First-principles data

iron platinum in C2/m, No. 12, (100) surface, 4.3 Å thick by PBEsol+DMFT => largest long-lived d-shell local moment in the paramagnetic state 2.793 μ_B, maximum short-time (τ = 0) d-shell moment 2.949 μ_B
Ag₈Ge in I4/mmm, No. 139 by r2SCAN meta-GGA => lattice parameter a 8.713 Å, c-axis length 4.101 Å, density 9.980 g/cm³, average nearest-neighbor distance 2.900 Å, closest atom–atom distance 2.899 Å
Cu2Sb-type manganese aluminum germanide in P4/nmm, No. 129, Sn substitutional on Ge, 25% Sn doping by DFT-LDA => DOS near EF (about ±0.4 eV) 0.603 states/eV per atom, spin polarisation near the Fermi level -24.29 %, net spin magnetisation per cell 7.583 μ_B, maximum local spin moment 2.077 μ_B
Cu₃Ag₂Zn in Cmmm, No. 65 by r2SCAN meta-GGA => formation energy per atom 0.05 eV per atom
MgZrN₂ in I4₁/amd, No. 141, (101) surface, 12.0 Å thick by r2SCAN meta-GGA => calculated Eg (direct) 1.626 eV
Sr2AlNbO6 in Fm-3m, Cr substituting for Al, 1 in 4 by r2SCAN+rVV10 => substitution energy 2.19 eV
LaB₂C in R3̄m, No. 166, neutral C antisite on the B site, 48-atom cell, μi = μi(pure element) by HSE06 hybrid DFT (remark: doubtful: it includes the strain energy of another functional's geometry) => defect formation energy 0.76 eV
Mg2Pt4Pd2B in I4/mmm, (101) surface, 4.6 Å film by PET-OMAD-S (machine-learned potential) => surface energy γ 1.59 J/m^2
MgHgZn₂S₄ in R3m, No. 160, (112̄0) surface, 7.8 Å thick by HSEsol => calculated bandgap 2.83 eV
Nb₂TiC₃ in C2/m, No. 12, (010) surface, 14.0 Å thick by WC => DOS near EF (about ±0.2 eV) 0.375 states/eV per atom
MgCu2V2O8 in C2/m, Nb substituting for V, 1 in 4 by HISS (remark: not the ground state) => net spin magnetisation per cell 4 μ_B, maximum local spin moment 0.766 μ_B
CdGePAs in Cc, No. 9, Se substitutional on P, sublattice concentration 1/8 by MS1 (remark: doubtful: it includes the strain energy of another functional's geometry) => substitution energy 0.36 eV
rhombohedral LaAlO3 in R-3c, Mo substituting for Al, 1 in 8 by TM (remark: doubtful: it includes the strain energy of another functional's geometry) => substitution energy 5.23 eV
Zr₄SiC₂ in Cmcm, No. 63, Cl substitutional on C, sublattice concentration 1/8 by HISS => DOS near EF (about ±0.4 eV) 0.303 states/eV per atom
YFe₂BSi in I4mm, No. 107, neutral B monovacancy, 25-atom supercell by r2SCAN meta-GGA => average nearest-neighbor outward relaxation at the defect site 0.058 Å, maximum change in position of a host atom 0.176 Å
RbCrSe₂ in R3m, No. 160, neutral Cu interstitial defect, 28-atom cell, μi = μi(pure element) by r2SCAN meta-GGA => defect formation energy 1.49 eV